Formula & Space group & Case & Theory & Result \\
\hline
HfMn6GaSn5 & P-6m2 & - & r2SCAN+DMFT at 600 K with a fixed double counting & resistivity's change with a tenth of the assumed scattering rate 1 %; paramagnet's power factor at 600 K by DMFT 0.0 μW/(cm K²); paramagnet's electronic thermal conductivity at 600 K by DMFT 6.7 W/(m K) \\
FeHfGe & P-62m, #189 & j: 0.4, double counting: fixed, bands: r2scan, kelvin: 600 & r2SCAN+DMFT at 600 K with J = 0.4 eV and a fixed double counting & resistivity's change with a tenth of the assumed scattering rate 70 % \\
Ga2Co5Fe & I4/mmm, #139 & - & r2SCAN+DMFT at 600 K with a fixed double counting & resistivity's change with a tenth of the assumed scattering rate 7 %; paramagnet's power factor at 600 K by DMFT 0.0 μW/(cm K²); paramagnet's electronic thermal conductivity at 600 K by DMFT 10.6 W/(m K) \\
Mn2Fe5 & P-1 & - & r2SCAN+DMFT at 600 K with a fixed double counting & resistivity's change with a tenth of the assumed scattering rate 6 %; paramagnet's power factor at 600 K by DMFT 0.0 μW/(cm K²); paramagnet's electronic thermal conductivity at 600 K by DMFT 16.2 W/(m K) \\
Mn4MgDy3Si4 & P4mm, #99 & - & r2SCAN+DMFT at 600 K with a fixed double counting & resistivity's change with a tenth of the assumed scattering rate 4 %; paramagnet's power factor at 600 K by DMFT 0.0 μW/(cm K²); paramagnet's electronic thermal conductivity at 600 K by DMFT 6.0 W/(m K) \\
Ga5Fe6 & C2/m, #12 & - & r2SCAN+DMFT at 600 K with a fixed double counting & resistivity's change with a tenth of the assumed scattering rate 2 %; paramagnet's power factor at 600 K by DMFT 0.1 μW/(cm K²); paramagnet's electronic thermal conductivity at 600 K by DMFT 8.4 W/(m K) \\
Mn2Ag3Ba4O4Se4 & Ibam, #72 & - & PBEsol+DMFT at 600 K & resistivity's change with a tenth of the assumed scattering rate 78 % \\
Fe3Ge & Fm-3m & - & r2SCAN+DMFT at 600 K with a fixed double counting & resistivity's change with a tenth of the assumed scattering rate 4 %; paramagnet's power factor at 600 K by DMFT 1.4 μW/(cm K²); paramagnet's electronic thermal conductivity at 600 K by DMFT 8.9 W/(m K) \\
Nb4N5 & I4/m & double counting: following, bands: pbesol, kelvin: 600 & PBEsol+DMFT at 600 K & resistivity's change with a tenth of the assumed scattering rate 87 % \\
Ti2Co12P7 & P-6 & - & r2SCAN+DMFT at 600 K with a fixed double counting & resistivity's change with a tenth of the assumed scattering rate 24 %; paramagnet's power factor at 600 K by DMFT 0.0 μW/(cm K²); paramagnet's electronic thermal conductivity at 600 K by DMFT 5.1 W/(m K) \\
Sn4Ga2Mn6Th & P6/mmm, #191 & - & r2SCAN+DMFT at 600 K with a fixed double counting & resistivity's change with a tenth of the assumed scattering rate 1 %; paramagnet's power factor at 600 K by DMFT 0.0 μW/(cm K²); paramagnet's electronic thermal conductivity at 600 K by DMFT 7.1 W/(m K) \\
Co12DyB6 & R-3m, #166 & - & r2SCAN+DMFT at 600 K with a fixed double counting & resistivity's change with a tenth of the assumed scattering rate 57 % \\